monoclinic Lu2InSn3O6 (space group C2/m), (010) biaxial strain, ε = -3% | r2SCAN+SOC | V/N: 15.8 A^3/atom
tetragonal Hg2Mg2Se3Te (space group P-4m2) | PBEsol (remark: without LO-TO splitting) | top zone-centre optical mode: 286 cm^-1